Crystal; Symmetry; System; Functional; Remark; Result
ordered In0.5Ga0.5Bi; R3m; on the lattice of InGaSb2; rSCAN; -; density of states within about 0.2 eV of the Fermi level 0.050 states/eV per atom
LiTaO3 (lithium tantalate); R-3c; -; PBEsol; doubtful; electron effective mass 0.61 electron masses